{"formula": "underdense amorphous InGaZnO4 of density 5.24 g/cm³", "case": "Ga atom (bonded to 4 O; 3.85 Å from the defect) at interstitial H (charge +1; as a hydroxyl; nearest metals Ga at 2.4 Å, In at 2.6 Å, Zn at 2.7 Å, Ga at 2.9 Å and Zn at 3.4 Å)", "xc": "DFT-r2SCAN", "remark": "not checked against measurements; a learned potential made the glass; without the cell's charged background, about 0.2 eV higher per unit of positive charge; with the core hole its sign may differ", "initial-state Ga 1s binding-energy shift (relative to its element's mean in the defect-free film) [eV]": 0.05, "initial-state Ga 1s binding-energy shift (relative to the same atom without the defect) [eV]": 0.01}
{"formula": "F diffusion along the Σ5 (310)[001] symmetric tilt grain boundary in fcc Ir", "xc": "RPBE", "remark": "the same calculation in r2SCAN missed its lab check", "migration barrier of the pair of substitutional F and a vacancy on Ir sites (along [001]) [eV]": 1.59, "migration barrier of the pair of substitutional F and a vacancy on Ir sites (along [1-30]) [eV]": 1.55, "migration barrier of the interstitial F (along [001]) [eV]": 2.11, "migration barrier of the interstitial F (along [1-30]) [eV]": 1.29}